First-principles data

Within DFT-PBEsol, the point defect Au$_{\mathrm{Mg}}$ in cubic magnesium dioxide (space group Pa$\bar{3}$) (1 out of 16) is found to have a total spin moment m$_{s}$ of the cell of 1 μB and a maximum atom-resolved spin moment of 0.449 μB.
The neutral point defect Sr$_{\mathrm{i}}$ in trigonal SrNiTeO$_{6}$ (space group P312) (supercell size: 27 atoms) was studied in PBEsol+SOC, where its total spin moment m$_{s}$ of the cell equals 2 μB, its maximum atom-resolved spin moment equals 0.679 μB and its maximum absolute m$_{orb}$ over all atomic sites equals 0.048 μB.
Within DFT-r2SCAN, the point defect As$_{\mathrm{O}}$ (site 1 of 2) in ramsdellite-type titanium(IV) oxide (1 out of 16) is found to have a total spin moment m$_{s}$ of the cell of 1 μB and a maximum atom-resolved spin moment of 0.422 μB.
Pt substituting for P in CuPN2 (space group I-42d) (1 in 8) was studied in DFT-PBEsol, where its total spin moment m$_{s}$ of the cell equals 1.016 μB and its maximum atom-resolved spin moment equals 0.234 μB.